Calculated properties

Q: What does r²SCAN+rVV10, without spin-orbit coupling, averaged at 300 K, over all directions give for RbYCdS3 (Cmcm)?
A: The direction-averaged hole mass is 1.47 m_0.

Q: What does r²SCAN, averaged at 300 K, over all directions give for Cu2AlBSe4 (I-4, no. 82)?
A: The direction-averaged hole mass is 0.88 m_0.

Q: What does r²SCAN+rVV10, without spin-orbit coupling, averaged at 300 K, over all directions give for K2AuBi (Cmcm, no. 63)?
A: The direction-averaged hole mass is 1.44 m_0.

Task: estimate the r²SCAN, averaged at 300 K, over all directions result for palladium selenite (PdSeO3) (P21/m, no. 11).
Answer: direction-averaged hole mass 2.28 m_0

Q: What does r²SCAN+rVV10, averaged at 300 K give for ilmenite magnesium metastannate?
A: The direction-averaged hole mass is 2.66 m_0.